Formula & Space group & Functional & Result \\
\hline
Rh3Zn2Bi & P-3m1 & GGA-PBEsol & lowest zone-center optical phonon frequency (negative if imaginary) 111.0 cm-1 \\
SbTeBr & P3m1 & DFT-LDA & volume 31 A^3/atom \\